First-principles data

GGA-PBE predicts that monoclinic YScN2 in C2/m, monoclinic has a calculated gap between filled and empty levels of 0.058 eV.
GGA-PBEsol predicts that In6P4SbAs in Pm has an energy of mixing from In3P2As and In3P2Sb in the Pm structure of 3.882 meV/atom.
HSEsol predicts that the (11-20) surface of trigonal InAl2P3 in P3m1, trigonal (7.9 Å film) has a calculated smallest direct gap of 2.247 eV.
GGA-PBEsol gives a neutral Na vacancy (4-fold site) in Na2SO4 in Cmcm (28-atom cell, from the pure elements) a formation energy of 4.73 eV.
GGA-PBE gives cubic ordered SrSe0.25S0.75 in Pm-3m, cubic a static dielectric constant of 12.4.
DFT-LDA predicts that a neutral Al-on-C antisite (next to 3 Nb and 3 Ti) in Ti3NbAl2C2 in P3m1 (32-atom cell, from the pure elements) has a formation energy of 6.18 eV.
GGA-PBEsol gives the (10-10) surface of trigonal PtCu5 in P-3m1, trigonal (9.1 Å film) a surface energy of 1.82 J/m².
GGA-PBE predicts that the (11-20) surface of hexagonal cobalt monotelluride in P63/mmc, hexagonal (3.9 Å film) has a surface energy of 0.24 J/m².
In the lab, Cu (Fm-3m) shows a mean surface energy of 1.73 J/m² (at high temperature, zero creep). EAM (force field) predicts that the (111) surface of Cu in Fm-3m (6.2 Å film) has a surface energy of 1.24 J/m².
GGA-PBEsol predicts that a neutral Si-on-Ru antisite in SrHfRu2Si2 in P4mm (24-atom cell, from the pure elements) (remark: doubtful: it includes the strain energy of another functional's geometry) has a formation energy of 1.35 eV.
GGA-PBEsol predicts that the (100) surface of monoclinic Ti5MoN6 in C2/m, monoclinic (4.5 Å film) has a surface energy of 2.96 J/m².
rVV10 predicts that a two-dimensional crystal of orthorhombic ordered Sn0.5Ge0.5S in Pmc21, orthorhombic (5 layers) has a mean distance to the nearest neighbour of 2.540 Å, a height between the outermost atoms of 25.01 Å and a mean spacing of the layers of 5.557 Å.